Computed values

Ru₂Co₅Ge₂Si₂ (space group P3m1, #156) was studied in PBEsol, where its density equals 8.549 g/cm3, its mean distance to the closest neighbouring atom equals 2.307 Å, its cell length a equals 3.932 Å, its c-axis lattice parameter equals 10.13 Å and its average distance from the Co site to its first coordination shell equals 2.539 Å.

Within rev-vdW-DF2, Ge₂Ga₂Se₅ (space group P3̄m1, #164) is found to have a density of 5.685 g/cm3, a mean distance to the closest neighbouring atom of 2.646 Å, a cell length a of 3.825 Å, a c-axis lattice parameter of 15.66 Å and an average distance from the Se site to its first coordination shell of 2.722 Å.

Within PBEsol, LaInGa₂S₆ (space group P4/mmm, #123) is found to have a density of 4.575 g/cm3, a mean distance to the closest neighbouring atom of 2.557 Å, a cell length a of 4.611 Å, a c-axis lattice parameter of 9.993 Å and a mean distance between the indium site and the 12 closest atoms of 3.609 Å.

ZB InP (-0.75% uniaxial strain along [110]) was studied in r2SCAN, where its density equals 4.720 g/cm3, its mean distance to the closest neighbouring atom equals 2.552 Å, its shortest P nearest-neighbour distance equals 2.552 Å, its maximum first-shell bond length around phosphorus equals 2.556 Å and its mean transverse normal strain equals 0.198 %. In the lab, unstrained InP (cubic, F-43m) shows a density of 4.81 g/cm³ (300 K).